formula; space group; case; method; remark; result
Pd3Ni3Ge2Si; P-62m; (10-10) surface, 16.1 Å film; r2SCAN+rVV10; -; DOS within ~0.2 eV of E_F 0.332 states/eV per atom
Mg2Cd2HgSSe4; Pm; -; PBEsol; -; "harmonic average of the effective mass of holes over crystal directions 0.230 m₀; max. Γ phonon freq. (computed cell) 315.3 1/cm; median ħω of optical transitions 4.847 eV; E_mix (ref. Mg2Cd3SSe4 and Mg2Hg3SSe4, both R3m) 1.439 meV atom⁻¹"
tetragonal AuBa2O4; No. 139; -; r2SCAN; -; "a 4.199 Å; length of lattice vector c 13.02 Å; theoretical density 7.753 g/cm^3; average nearest-neighbor distance 2.220 Å; shortest interatomic contact 2.043 Å"
orthorhombic GeO; No. 44; free-standing 2D crystal, 2 layers; rVV10; doubtful; harmonic average of the effective mass of holes over crystal directions 2.498 m₀
Y8RuCu2; C2/m; (100) surface, 8.1 Å film; HSE06; -; calculated band gap E_g 0.0 eV
LiTlSe2; I-42d; (110) surface, 10.5 Å film; HSE06; -; ionization energy 6.5 eV
cubic MoW2Ta; No. 225; (110) surface plane, 9.0 Å film; HSE06; -; workfunction 4.8 eV
RuCu8Al3; P3m1; neutral Cu vacancy (site 6 of 8), 36-atom cell; optB88-vdW; -; DOS within ~0.4 eV of E_F 0.377 states/eV per atom
monoclinic ordered AgGaS0.5Se1.5; No. 5; -; HSE06; -; mean atomic volume 24 A^3/atom
hexagonal WPdP2; No. 194; -; HSE06; -; DOS within ~0.4 eV of E_F 0.177 states/eV per atom
triclinic ordered In0.25Al0.75Sb0.5As0.5; No. 1; -; HSE06; -; mean atomic volume 27 A^3/atom
RbCdSbBr2Cl4; C2; -; optPBE-vdW; doubtful; average electron effective mass 1.14 m₀
Zr2Co3Al; P63/mmc; -; HSE03; -; calculated band gap E_g 0.0 eV
triclinic BaH2SiP4O14; No. 2; oxygen-site nitrogen (N_O) (site 5 of 7), 3.57% N; LDA; -; "total spin magnetic moment of the cell 1.001 Bohr magnetons; largest single-site spin moment (m_max) 0.539 Bohr magnetons"
TiTa2Nb2; C2/m; (110) surface, 8.7 Å film; r2SCAN+SOC; -; DOS within ~0.2 eV of E_F 1.363 states/eV per atom
Sr2ZnAsBi; Cmc21; -; optB88-vdW; -; calculated HOMO-LUMO gap 0.043 eV
trigonal Sn2AlBa3O9; No. 164; -; HSE03+SOC; -; DOS within ~0.4 eV of E_F 0.555 states/eV per atom
cubic InCoIrHf; No. 216; -; TASK; -; "DOS within ~0.4 eV of E_F 0.312 states/eV per atom; spin polarisation near the Fermi level 48.17 %; largest single-site spin moment (m_max) 1.433 Bohr magnetons"
monoclinic MoV2S6; No. 12; -; HSE06+D3(BJ); -; calculated band gap E_g 0.0 eV
monoclinic Pb2As3O6Br; No. 11; bromine-site sulfur (S_Br), 1 in 4; r2SCAN+rVV10; -; "total spin magnetic moment of the cell 1 Bohr magnetons; largest single-site spin moment (m_max) 0.777 Bohr magnetons"
hexagonal GaAgSc; No. 187; neutral vacant scandium site (Va_Sc), 36-atom cell, from the pure elements; r2SCAN-L; doubtful: it includes the strain energy of another functional's geometry; ΔE_f 2.1 eV
wurtzite CdS; -; cadmium-site nickel (Ni_Cd), 1 in 18; PBEsol; -; "total spin magnetic moment of the cell 2 Bohr magnetons; largest single-site spin moment (m_max) 1.200 Bohr magnetons"
rhombohedral CoB2SnO6; No. 148; tin-site antimony (Sb_Sn), 1 in 4; r2SCAN; -; "a 4.742 Å; length of lattice vector c 14.97 Å; avg. dopant–NN distance (6 neighbors) 2.155 Å; change in average atomic volume 1.195 %"
tetragonal Sn5RhLa; No. 123; -; PBEsol; -; DOS within ~0.4 eV of E_F 0.485 states/eV per atom